Ag₅Se₃ (P-1, no. 2) by r²SCAN -> shear modulus 9 GPa, elastic modulus (E) 26 GPa
AgAl₅S₈ (F-43m, no. 216) by r²SCAN -> magnetization M 0.00 μB/atom
MgTe₃Zn₂ (Cc, no. 9) by r²SCAN -> shear modulus 20 GPa, elastic modulus (E) 52 GPa
Ca₄O₁₀Sn₃ (Cmce, no. 64) by r2SCANh -> magnetization M 0.00 μB/atom
In₃Zr (I4/mmm, no. 139) by r²SCAN -> E_form -0.34 eV/atom
Al₃As₄In (P-43m, no. 215) by r²SCAN -> mass density 4.26 g/cc, decomposition energy (negative if stable) 11 meV atom⁻¹, cohesive energy 3.64 eV/atom
Al₂InP₃ (Imm2, no. 44) by r²SCAN -> calculated band-gap energy 1.85 eV
CdI2-type I₂Mg (P-3m1, no. 164) by r2SCAN+rVV10 -> bulk modulus B0 18 GPa
B2 CaCd (Pm-3m) by r2SCAN+rVV10 -> calculated band-gap energy 0.00 eV
LiO₅Sc₄ (I4/m, no. 87) by r²SCAN -> bulk modulus B0 176 GPa
STeZn₂ (I-42d, no. 122) by r²SCAN -> magnetization M 0.00 μB/atom
SbTi₅ (P-62m, no. 189) by r²SCAN -> E_form -0.20 eV/atom
zinc blende HgS by r²SCAN -> E_form -0.21 eV/atom; vs expt.: formation enthalpy = -53.6 kJ/mol (metacinnabar, 298 K)
Co₂Si₂Zr (I4/mmm, no. 139) by r²SCAN -> mass density 6.63 g/cc, decomposition energy (negative if stable) -51 meV atom⁻¹, cohesive energy 5.64 eV/atom, density of states at the Fermi energy 0.41 per eV per atom
C₄F₁₂S₂ (P2₁/c, no. 14) by DD-r2SCANH -> calculated band-gap energy 8.72 eV
Cd₂PPb₂Sb₃ (C2, no. 5) by HSE -> calculated band-gap energy 0.00 eV
BaNi2Cu3 (Cmcm) by r²SCAN -> E_form 0.01 eV/atom
C₃Tb₂W₂ (C2/m, no. 12) by r²SCAN -> V/N 14.9 Å³/atom
AsNiV (Pnma, no. 62) by r2SCAN+rVV10 -> V/N 13.1 Å³/atom
ZnMo2O4 (Fd-3m), start: r²SCAN by spin-polarised G0W0@r2SCAN (with PBEsol+U's spin-orbit coupling added) -> Eg (r²SCAN+G₀W₀+SOC) 1.99 eV, energy separation between spin-up and spin-down conduction band minima from single-shot GW on r2SCAN with SOC 0.00 eV, r2SCAN+G0W0+SOC separation between the conduction band edge and the lowest unoccupied d state 0.00 eV
MgZn3Se4 (P-43m) by r²SCAN -> magnetization M 0.00 μB/atom
Eu2ZnGe3 (P63/mmc) by r²SCAN -> E_form -0.65 eV/atom
AsSc₂Se (P6₃/mmc, no. 194) by r2SCAN+rVV10 -> E_form -1.74 eV/atom
S₂TeZn₃(010) surface (Cc, no. 9) by r²SCAN -> E_vac − E_VBM 5.86 eV